| Formula | Space group | Theory | ΔE_mix vs. Fm-3m MgSe and Fm-3m MgTe [meV per atom] |
|---|---|---|---|
| ordered MgTe0.75Se0.25 | Pm-3m | DFT-PBEsol | 37.01 |